DFT (PBEsol) predicts that Al$_{6}$N$_{5}$P (P3m1) (ε$_{biax}$ = +1% in the (0001) plane) has an a of 3.236 Å, a c-axis lattice parameter of 15.75 Å, a density of 3.056 g/cc, an average nearest-neighbor distance of 1.934 Å, a shortest bond length from Al to its first coordination sphere of 1.904 Å and a longest Al bond length in the first coordination shell of 1.943 Å.
DFT (PBEsol) gives ordered CuIn$_{0.5}$Ga$_{0.5}$O$_{2}$ (P$\bar{3}$m1) ([0001] axis strained uniaxially by +1.5%) an a of 3.120 Å, a c-axis lattice parameter of 11.72 Å, a density of 6.316 g/cc, an average nearest-neighbor distance of 1.914 Å, a shortest bond length from O to its first coordination sphere of 1.850 Å and a longest O bond length in the first coordination shell of 2.049 Å.